Relaxed structures from a DFT study of Mg on Hf's site near the interface of amorphous HfO2 on amorphous InGaZn4O7

They can include metastable forms and reference structures, such as a clean host or a free molecule. Learned potentials proposed many of the starting structures, and made any amorphous part.

A periodic cell (Ga22Hf79In22MgO314Zn88, charge +1, net moment 1 μB), relaxed in HSE06:
526
Lattice="11 11 0 -11 11 0 0 0 26.5684" pbc="T T T"
O -6.58 8.62 0.03
O 4.425 8.573 0.041
O 2.968 6.427 0.56
O -0.035 7.107 0.557
O 2.943 17.479 0.636
O -0.055 18.117 0.554
In 1.514 2.552 0.793
In 1.467 13.533 0.844
O -4.228 8.995 0.897
O 6.782 8.975 0.895
O -1.283 9.493 0.919
O -1.273 20.515 0.885
Zn 0.135 10.812 1.047
Zn 0.156 21.819 1.047
Zn -3.671 7.126 1.118
Zn -3.655 18.11 1.097
O -4.832 5.557 1.329
Zn -8.128 8.4 1.332
Zn 2.861 8.367 1.28
O 1.875 9.975 1.337
O -4.831 16.552 1.294
O 1.265 4.496 1.403
O -9.112 10.005 1.388
Zn -5.123 12.824 1.416
Zn 5.893 12.785 1.422
O -5.831 11.001 1.48
O 5.152 10.972 1.492
O 1.294 15.491 1.457
In -3.017 10.534 1.555
In 7.986 10.517 1.555
Zn 4.399 6.001 1.91
Zn 4.403 17.018 1.94
O -0.124 1.618 1.982
O -0.146 12.596 2.019
Zn -7.672 11.096 2.13
Zn 3.304 11.063 2.126
Zn -0.823 7.907 2.207
Zn -0.836 18.92 2.187
O 7.818 12.441 2.27
O -3.201 12.454 2.272
O -8.373 12.9 2.437
Zn -5.454 9.207 2.473
Zn 5.54 9.184 2.463
O 2.609 12.865 2.468
O 5.375 14.234 2.583
O -5.625 14.257 2.593
Ga -1.696 2.37 2.741
O -2.123 4.127 2.695
Zn -4.102 4.365 2.716
O -2.124 15.128 2.699
Zn -4.101 15.383 2.704
O -2.578 7.246 2.792
O 4.223 7.838 2.753
O -6.757 7.853 2.783
Ga -1.713 13.368 2.766
O -2.58 18.245 2.787
Zn 1.449 5.18 3.168
Zn 1.47 16.192 3.209
O 3.431 5.477 3.596
O -3.945 9.974 3.569
O 7.041 9.963 3.562
O 3.45 16.474 3.619
Zn 0.981 1.863 3.691
O 0.102 6.502 3.672
Zn 0.973 12.859 3.722
In -7.28 14.24 3.74
In 3.719 14.22 3.733
O 0.101 17.502 3.674
O -0.725 9.161 3.945
O -0.729 20.164 3.923
O -7.02 10.58 3.981
O 3.965 10.56 3.981
In -1.985 5.701 4.138
In -1.982 16.704 4.134
O 1.71 3.553 4.411
Ga 3.692 7.158 4.45
Zn -2.797 8.662 4.414
Zn 8.195 8.661 4.411
Zn -5.226 11.234 4.4
Zn 5.756 11.219 4.396
O 1.72 14.548 4.427
O -1.04 1.875 4.475
O -1.053 12.875 4.498
Ga 3.697 18.153 4.478
O -3.941 4.879 4.633
O 2.199 8.341 4.626
O -3.946 15.883 4.63
O 2.202 19.346 4.612
Zn -0.868 10.937 4.728
Zn 10.129 10.941 4.704
Ga 0.407 7.929 4.805
Ga 0.408 18.939 4.787
O -6.012 13.09 5.044
O 4.985 13.079 5.044
O -9.721 11.319 5.082
O 1.275 11.317 5.107
Ga -8.26 10.049 5.168
Ga 2.734 10.046 5.181
Zn -4.665 14.379 5.522
Zn 6.332 14.37 5.513
O 5.039 7.43 5.648
O -2.751 7.191 5.679
O -5.952 7.428 5.669
O -2.762 18.191 5.678
Zn 0.987 4.647 5.928
O -1.007 4.942 5.867
Zn 0.993 15.655 5.931
O -1.006 15.945 5.866
Zn -1.466 3.041 6.081
Zn -4.504 6.155 6.09
O -2.101 10.446 6.132
O 8.888 10.445 6.102
Zn -1.465 14.046 6.102
Zn -4.52 17.155 6.079
O -4.989 10.865 6.383
O 6.008 10.865 6.379
O 2.253 17.018 6.431
O 2.231 6.005 6.463
O 0.03 7.921 6.593
O 0.03 18.922 6.574
Ga 1.169 1.328 6.656
Ga 1.177 12.341 6.672
O 7.747 13.428 6.741
Zn -5.649 8.997 6.782
Zn 5.336 8.999 6.769
Zn -6.352 12.299 6.771
Zn 4.653 12.303 6.782
O -3.256 13.432 6.755
O 0.413 2.955 6.935
O -7.661 9.582 6.872
O 3.351 9.604 6.88
Ga 7.671 11.522 6.947
O 0.422 13.971 6.94
O -5.663 15.542 6.928
O 5.348 15.536 6.912
Ga -3.326 11.524 6.959
In -1.569 6.554 7.339
In -1.576 17.546 7.324
Zn -0.862 20.555 7.333
Zn -0.843 9.565 7.37
O -8.167 12.161 7.419
O 2.838 12.176 7.443
Zn 3.658 5.266 7.527
Zn 3.675 16.273 7.512
Zn 1.893 18.542 7.638
O 0.136 0.238 7.725
Zn 1.855 7.517 7.682
O 0.145 11.26 7.747
O -3.383 5.542 8.031
O -3.387 16.515 8.032
O -4.663 8.344 8.386
O 6.304 8.33 8.376
In 6.572 14.682 8.444
Ga -8.342 10.435 8.465
Ga 2.665 10.451 8.475
O -5.765 13.025 8.498
O 5.249 13.032 8.51
In -4.44 14.659 8.459
Zn 0.597 3.863 8.735
Zn 0.648 14.892 8.73
O -0.339 16.573 8.743
O -1.647 19.383 8.731
O -0.341 5.565 8.754
O -1.62 8.399 8.767
O 1.484 9.054 8.848
O -3.304 11.269 8.769
O 7.705 11.253 8.755
O 1.481 20.032 8.845
O 3.48 6.857 8.939
O 3.509 17.88 8.898
O 2.564 4.117 8.976
O 2.608 15.135 8.96
Zn -7.699 13.331 9.206
Zn 3.321 13.342 9.227
Ga 0.246 0.885 9.454
Zn -6.367 8.346 9.494
Zn 4.6 8.344 9.49
Ga 0.261 11.918 9.471
O -6.793 10.248 9.59
O 4.199 10.249 9.61
Zn -5.241 11.537 9.601
Zn 5.744 11.54 9.618
In -4.298 17.437 9.641
In -4.247 6.48 9.666
O -0.326 2.545 9.845
In 7.665 9.33 9.799
In -3.298 9.353 9.829
O -8.956 11.736 9.824
O -0.29 13.589 9.838
O 2.057 11.748 9.858
O -5.667 15.867 10.099
O 5.382 15.905 10.071
In -0.111 19.891 10.229
In -0.07 8.938 10.283
O 10.144 10.823 10.409
O -0.872 10.875 10.414
Zn 8.263 12.359 10.428
O 7.378 14.122 10.41
In 3.286 5.448 10.499
Ga -0.699 5.91 10.503
Zn -2.745 12.361 10.467
O -3.663 14.113 10.452
In 3.345 16.501 10.482
Ga -0.757 16.89 10.476
O -2.551 6.113 10.917
O -4.929 8.036 10.903
O 6.034 7.962 10.884
O -2.598 17.096 10.896
O 0.555 7.129 11.036
O -6.95 13.068 11.033
O -4.097 10.995 11.111
O 6.909 10.982 11.096
O 4.086 13.096 11.06
O 0.48 18.117 11.074
Zn -5.469 14.315 11.43
Zn 5.595 14.345 11.385
O -2.054 8.863 11.505
In -7.612 11.022 11.497
In 3.343 10.977 11.547
O -2.113 19.835 11.481
Zn -2.539 4.247 11.636
O -0.532 4.527 11.726
Zn -2.614 15.265 11.686
O -0.599 15.548 11.742
Zn -0.22 2.58 11.815
Zn -0.236 13.623 11.797
O -9.303 9.796 11.885
O 1.616 9.802 11.945
O 3.701 6.858 12.137
O 2.325 15.637 12.117
O 3.741 17.959 12.061
Zn 2.06 18.931 12.088
O 2.327 4.507 12.198
Zn 2.026 7.942 12.171
Zn 9.355 10.585 12.227
Zn -1.563 10.61 12.265
O -1.92 12.598 12.331
O 9.075 12.575 12.298
Zn 2.766 13.684 12.407
Zn -8.292 13.619 12.501
Zn -2.687 7.385 12.573
Ga 5.164 7.935 12.601
Ga -5.841 8.024 12.624
O 4.722 9.723 12.579
Zn -2.739 18.351 12.55
O -6.286 9.853 12.664
Zn 6.364 10.791 12.947
O 0.995 1.735 13.044
Zn -4.576 10.832 12.98
O 1.049 12.837 12.98
Zn 0.585 16.47 13.055
Zn 0.594 5.326 13.193
O 5.182 15.019 13.193
O -5.982 14.958 13.253
O -4.464 7.057 13.446
O 6.508 6.969 13.462
Zn -9.941 10.795 13.48
O 3.785 11.941 13.474
O -7.298 12.165 13.481
O -2.794 4.089 13.556
Zn 3.525 5.277 13.568
O -2.87 15.107 13.609
Zn 1.056 10.868 13.694
Zn 3.517 16.096 13.666
O 1.4 18.185 13.749
O 1.397 7.1 13.783
O 6.584 12.604 13.825
O -1.451 6.644 13.906
O -0.767 9.964 13.897
O -4.457 12.632 13.858
Ga -2.725 13.276 13.905
Ga 8.31 13.267 13.886
O -1.437 17.677 13.864
O -0.771 20.995 13.859
Zn -4.467 5.099 13.993
Zn -4.589 15.993 14.166
Zn -0.253 8.091 14.346
O -3.783 9.602 14.289
O 7.21 9.585 14.272
Zn -0.263 19.14 14.319
O 2.986 14.205 14.4
Zn -6.94 10.341 14.634
Zn 4.095 10.288 14.63
O -0.029 15.287 14.617
O -0.041 4.228 14.684
O -6.501 8.267 14.687
O 4.553 8.261 14.747
Hf 4.847 13.253 14.696
Hf -6.193 13.261 14.801
Mg 0.755 2.476 14.918
O 2.198 9.748 14.886
O -8.881 9.949 14.931
Hf 1.163 13.703 14.989
O 2.748 2.902 15.169
O -1.652 12.544 15.203
O 9.409 12.512 15.172
Hf -1.654 5.189 15.333
Hf -1.672 16.283 15.335
O 3.201 5.819 15.377
Hf 2.589 7.755 15.401
Hf -2.214 10.327 15.398
Hf 8.776 10.356 15.374
Hf 2.601 18.749 15.362
Hf -4.425 7.848 15.524
Hf 6.557 7.876 15.505
O 3.094 16.809 15.461
O -3.695 5.896 15.625
O 0.999 11.877 15.619
O -3.653 16.951 15.672
O -6.172 11.655 16.03
O 4.81 11.718 16.049
O -5.673 14.891 15.989
O -2.496 8.353 16.122
O 5.117 14.794 16.058
O 0.675 19.031 16.13
O -2.48 19.382 16.112
O -2.825 3.722 16.201
O 0.68 7.945 16.167
O -2.701 14.788 16.268
O 0.921 1.222 16.441
O 2.481 3.32 16.527
O -3.412 11.478 16.565
O 7.58 11.493 16.554
O -0.722 21.044 16.622
O -0.721 9.991 16.655
O 1.871 14.33 16.8
Hf -9.688 10.231 16.88
Hf 1.337 10.29 16.879
O 5.358 6.541 17.01
O -5.59 6.572 16.991
O -5.081 9.092 17
O 5.949 9.121 17.014
Hf 3.675 4.875 17.142
O -1.168 6.018 17.119
O -8.044 8.763 17.124
Hf 3.418 15.659 17.147
O -1.102 17.055 17.103
O 2.947 8.816 17.172
Hf -2.199 13.073 17.247
Hf 8.769 13.084 17.262
Hf -4.354 4.734 17.378
Hf -4.243 15.741 17.425
Hf -0.855 8.017 17.487
Hf -0.881 19.055 17.462
Hf -5.09 11.043 17.678
Hf 5.891 11.127 17.688
O -0.646 3.504 17.862
O -8.779 11.635 18.095
O 1.995 11.695 18.091
O -0.689 14.526 18.098
Hf -6.49 7.918 18.163
Hf 4.54 8.01 18.158
Hf 0.949 2.28 18.319
O -0.786 12.032 18.305
O -0.844 1.052 18.384
O 3.057 6.363 18.367
O -3.663 13.893 18.361
O 7.332 13.941 18.385
O 3.013 17.252 18.352
Hf 0.968 13.308 18.51
O -5.939 15.316 18.535
O 4.932 15.307 18.501
O 0.451 20.348 18.603
O 0.391 9.37 18.656
O -3.257 5.864 18.776
O -3.214 16.915 18.763
O 2.444 3.829 18.874
O -2.218 8.653 18.929
O -2.173 19.712 18.943
O -6.218 9.852 18.966
O 4.771 9.931 18.959
O -3.455 11.306 19.019
O 7.538 11.394 19.047
Hf -1.304 5.103 19.127
O -5.876 12.463 19.165
O 5.098 12.525 19.186
O 2.381 14.814 19.182
Hf -1.345 16.134 19.212
O 0.276 6.816 19.254
O 0.302 17.823 19.335
Hf -1.611 10.604 19.581
Hf 9.359 10.674 19.641
O -5.363 7.383 19.822
O 5.67 7.475 19.813
Hf 1.867 5.653 19.997
Hf -6.805 14.176 19.995
Hf 4.245 14.246 20.078
Hf 1.88 16.663 20.1
Hf -3.301 7.56 20.219
O 0.803 1.858 20.331
O 0.227 4.439 20.338
Hf -3.744 13.011 20.349
Hf -3.288 18.686 20.279
O -2.176 3.647 20.366
Hf 1.123 8.802 20.398
Hf 7.311 13.066 20.428
O -2.299 14.676 20.41
Hf 1.094 19.754 20.377
O 0.694 13.002 20.509
O -8.554 10.286 20.551
O 2.448 10.319 20.63
Hf -6.589 10.949 20.551
Hf 4.401 11.021 20.56
O 2.73 7.535 20.741
O 0.011 15.661 20.735
O 2.748 18.545 20.679
O -1.961 12.148 20.839
O -1.904 6.354 20.929
O 9.092 12.206 20.928
O -0.078 10.361 21.047
O -1.968 17.421 20.959
O -0.084 21.313 21.042
O -5.13 14.393 21.075
O 5.945 14.514 21.082
O 3.416 4.79 21.164
O -7.593 12.64 21.18
O 3.383 12.694 21.201
O 3.552 15.953 21.224
O -2.584 9.505 21.295
O 8.368 9.557 21.301
Hf -0.674 2.828 21.433
O -4.782 11.493 21.399
O 6.202 11.536 21.412
Hf -0.914 13.757 21.545
Hf -6.295 7.374 21.669
Hf 4.736 7.431 21.658
Hf -9.358 11.695 21.835
O -6.213 9.422 21.87
O 4.767 9.471 21.87
Hf 1.621 11.751 21.873
O -4.222 7.914 22.105
O 0.013 8.003 22.051
O 6.76 7.986 22.142
O -0.004 18.986 22.073
O 1.293 5.866 22.295
O 1.408 16.914 22.344
O 5.75 5.882 22.54
Hf -0.775 16.905 22.508
Hf -4.282 9.97 22.597
O -3.218 13.514 22.63
O 1.484 3.067 22.739
O -5.317 5.905 22.69
Hf -0.964 6.121 22.696
Hf 6.642 10.037 22.688
O 7.631 13.476 22.693
Hf -1.015 9.845 22.846
O -0.137 1.09 22.903
O -0.153 12.139 22.943
O 1.685 14.159 22.916
Hf -4.542 15.06 22.948
Hf -1.076 20.899 22.853
O -0.801 4.084 23.031
O -9.319 9.724 23.022
Hf 6.471 15.076 23.025
Hf 2.728 4.497 23.06
O 1.552 9.718 23.054
Hf 2.887 15.6 23.14
O -0.704 14.942 23.191
O 3.641 7.391 23.354
Hf 1.621 7.657 23.412
O 3.593 18.358 23.386
O -2.828 5.476 23.501
O -2.722 16.476 23.452
Hf 1.564 18.706 23.458
O -2.674 10.803 23.573
O 8.3 10.874 23.578
O -6.482 14.487 23.567
O 4.579 14.459 23.64
O -2.005 8.041 23.672
O 2.377 11.949 23.815
O -8.609 11.989 23.795
O -2.108 19.259 23.77
Hf -3.928 7.097 24.118
Hf -3.84 18.089 24.081
O 5.717 11.586 24.238
O -5.273 11.672 24.248
O -4.814 8.957 24.439
Hf 0.486 2.373 24.482
O 0.028 6.745 24.544
O 6.12 8.902 24.471
Hf 0.502 13.446 24.508
O -0.028 17.721 24.487
Hf -3.252 12.478 24.581
Hf 7.698 12.5 24.617
O 2.451 5.695 24.717
O -0.198 20.703 24.749
Zn -1.874 4.086 24.83
O -0.275 9.707 24.804
Hf -6.915 12.885 24.837
O 2.45 16.664 24.832
Hf 4.042 12.858 24.876
O -3.875 14.534 24.926
Zn -1.9 15.123 24.867
O -1.474 2.085 25.034
Hf -9.125 10.417 25.017
Hf 1.828 10.399 25.048
O 7.173 14.563 25.007
O -1.482 13.112 25.086
O 5.645 6.09 25.187
O -5.391 6.12 25.275
O 2.141 8.373 25.265
O 2.117 19.389 25.303
Hf 3.949 7.112 25.399
O 2.349 2.983 25.454
Hf -7.105 7.125 25.453
O -0.024 4.119 25.621
O 2.375 13.92 25.567
Hf -1.125 19.119 25.643
Hf -1.122 8.107 25.687
O -0.034 15.109 25.731
O -7.315 11.04 25.758
O 3.668 11.006 25.769
O -2.826 7.092 25.912
O -2.793 18.037 25.905
O 0.839 0.911 26.033
Hf -5.411 10.205 26.021
Hf 5.575 10.171 26.031
O 0.806 11.904 26.052
Zn -5.088 15.398 26.245
Hf 1.093 5.651 26.308
O -3.698 11.397 26.284
O 7.276 11.389 26.303
Zn 5.916 15.39 26.299
O 5.083 13.606 26.387
O -5.979 13.656 26.403
Hf 1.071 16.645 26.38
